{"formula": "LaIr3B2", "sg": "P6/mmm", "case": "compare: mixture", "xc": "PBEsol against the same mixture", "E(compound) − E(competing-phase mixture) in PBEsol [meV/atom]": 14}
{"formula": "K4Ta3NbO12", "sg": "R-3m", "case": "compare: mixture", "xc": "PBEsol against the same mixture", "E(compound) − E(competing-phase mixture) in PBEsol [meV/atom]": 46}
{"formula": "Sc2Hf5O13", "sg": "P1", "case": "compare: mixture", "xc": "PBEsol against the same mixture", "E(compound) − E(competing-phase mixture) in PBEsol [meV/atom]": 28}
{"formula": "Pr3Pt3Bi4", "sg": "I-43d", "case": "compare: mixture", "xc": "PBEsol against the same mixture", "E(compound) − E(competing-phase mixture) in PBEsol [meV/atom]": 33}